Simulation summary

Formula & Space group & System & Theory & Calculated band gap [eV] \\
\hline
Au3Sb2 & P-3m1 & (11-20) surface, 9.9 Å film & HSE & 0.00 \\